ordered Ba$_{1.5}$Sr$_{1.5}$BiN [P6$_{3}$/mmc] | r2SCAN+rVV10 | elastic tensor component C$_{11}$ 80.7 GPa | elastic tensor component C$_{12}$ 17.0 GPa | elastic tensor component C$_{13}$ 17.0 GPa | elastic tensor component C$_{33}$ 90.3 GPa | elastic tensor component C$_{44}$ 29.8 GPa
fcc palladium | r2SCAN | volume-specific absorption cross-section σ$_{abs}$/V of a small sphere in H₂O (400–700 nm) 14 μm²/μm³ | volume-specific absorption cross-section σ$_{abs}$/V of a small sphere in H₂O (700–1350 nm) 2.8 μm²/μm³
K$_{2}$TcI$_{2}$Cl$_{4}$ [C2/m] | r2SCAN+rVV10 | calculated smallest direct band-gap energy E$_{g}$,dir 1.81 eV | calculated SOC-corrected band gap 1.61 eV
ZrGa3 [Pm-3m] | r2SCAN | d$_{NN}$(Zr–Ga) 2.89 Å
YMgZn$_{4}$ [F-43m] | r2SCAN | ε″ (interband, 0.5 eV) 25 | ε″ (interband, 0.75 eV) 40 | ε″ (interband, 1 eV) 73 | ε″ (interband, 1.25 eV) 43 | ε″ (interband, 1.5 eV) 45 | ε″ (interband, 2 eV) 26
LaCr$_{4}$Al$_{8}$ [I4/mmm] | r2SCAN | zz component of the La electric-field-gradient tensor in its principal axis system 8.12 ×10²¹ V/m² | La-site field-gradient asymmetry parameter 0.00 | La quadrupolar coupling magnitude 40.5 MHz | position of the highest-frequency peak in the lanthanum NQR spectrum 8.67 MHz | zz component of the Cr electric-field-gradient tensor in its principal axis system -3.03 ×10²¹ V/m² | Cr-site field-gradient asymmetry parameter 0.61
Cs$_{5}$CuPoO$_{2}$ [P4/mmm] | r2SCAN+rVV10 | zz component of the O electric-field-gradient tensor in its principal axis system 5.70 ×10²¹ V/m² | O-site field-gradient asymmetry parameter 0.00 | O quadrupolar coupling magnitude 3.53 MHz | position of the highest-frequency peak in the oxygen NQR spectrum 1.06 MHz
KBeScS$_{3}$ [Cmcm] | r2SCAN | cell volume per atom 21.3 Å^3/atom
Sr$_{2}$NiPdP$_{2}$ [P-6m2] | r2SCAN | heat of formation -1.01 eV/atom
Ba$_{3}$SiF [C2/m] | r2SCAN+rVV10 | B$_{0}$ 18 GPa
K$_{2}$PbHgI$_{6}$ [P1] | r2SCAN+rVV10 | number of electrons in occupied 3p states per K atom 6.0 | normalized first moment of the occupied K 3p projected density of states about the VBM -13.04 eV | number of electrons in occupied 6s states per Pb atom 2.0 | normalized first moment of the occupied Pb 6s projected density of states about the VBM -6.84 eV | number of electrons in occupied 6p states per Pb atom 1.6 | number of electrons in occupied 5d states per Hg atom 10
ZnMnTiS$_{4}$ [Imma] | r2SCAN | heat of formation -1.19 eV/atom
La2Pt6AlSi [Pmmn] | r2SCAN | cell volume per atom 19.9 Å^3/atom
Zn$_{3}$Al$_{4}$Cr$_{2}$O$_{12}$ [C2/m] | r2SCAN+U | elastic tensor component C$_{44}$ 122 GPa | elastic tensor component C$_{55}$ 102 GPa | elastic tensor component C$_{66}$ 80.4 GPa | elastic tensor component C$_{15}$ -11.8 GPa | elastic tensor component C$_{25}$ -19.1 GPa | elastic tensor component C$_{35}$ 37.7 GPa
FeRhF6 [R-3] | r2SCAN+U | calculated smallest direct band-gap energy E$_{g}$,dir 1.63 eV
CaCuAl [Pbcm] | r2SCAN | Cu quadrupolar coupling magnitude 13.1 MHz | position of the highest-frequency peak in the copper NQR spectrum 7.24 MHz | zz component of the Al electric-field-gradient tensor in its principal axis system -1.27 ×10²¹ V/m² | Al-site field-gradient asymmetry parameter 0.80 | Al quadrupolar coupling magnitude 4.51 MHz | position of the highest-frequency peak in the aluminum NQR spectrum 1.23 MHz